{"formula": "bixbyite indium oxide", "sg": "Ia-3", "case": "indium-site zinc (ZnIn), charge 0, spin 1/2, on the In site with 6 O at a mean 2.19 Å, about C2 symmetry, nucleus: In with 6 O at 2.12 to 2.24 Å, 4.93 Å from the atom with the most spin, mean of 2 alike", "xc": "r²SCAN on HSE06 geometries", "remark": "a lower, rearranged state exists; the isotropic part lacks core polarization", "A_iso(¹¹⁵In) [MHz]": -16.9, "anisotropic ¹¹⁵In hyperfine interaction constant b (A∥ = a + 2b) [MHz]": 0.62}